First-principles data

Task: estimate the PET-MAD, by classical dynamics result for NaTlF4 [I41/amd] (element: F, temperature: 800, vacancies: 0).
Answer: log₁₀ Dtr of F in the defect-free crystal at 800 K (uMLIP-MD, value or upper bound) -5.87 cm²/s, log10 of the F-ion conductivity (or its upper bound) at 800 K in the defect-free crystal from MD with a universal machine-learning potential -0.46 S/cm and universal-potential MD activation energy Q for fluorine diffusion in the ideal crystal 0.73 eV

Q: What does r2SCAN meta-GGA give for Heusler SnNi2Lu [Fm-3m]?
A: The ΔEf is -0.48 eV per atom.

Task: estimate the r2SCAN meta-GGA result for the (120) surface of HfSb2 [Pnnm].
Answer: workfunction 4.40 eV

Q: What does r²SCAN, against HSE06's band edges give for H at an interstitial site in PbCdSb2P12 [Pnma]?
A: The donor ionization energy ΔED from the conduction band edge is 0.66 eV, the acceptor ionisation energy (EA − EV) is 0.37 eV and the ionization energy of the deepest defect level, measured from the nearer band edge is 0.37 eV.

Task: estimate the r²SCAN+rVV10 result for Nb3Rh2Bi2 [P4/mmm].
Answer: ΔEf -0.11 eV per atom

Q: What does DFT (PBE) give for a surface of H2N–Si–O–Si(NH)–F dimers (strain ε = +0.5%)?
A: The destabilization energy from strain and crowding is 0.57 eV per dimer and the ionization energy is 4.74 eV.

Q: What does r2SCAN meta-GGA give for the (10-12) surface of ZnAl2Rh2O7 [P63mc] (remark: may be polar)?
A: The surface energy per unit area is 2.35 J/m².

Q: What does r2SCAN meta-GGA give for intermetallic MgRhCu4 [Cmmm]?
A: The atomic volume is 12.7 A^3/atom.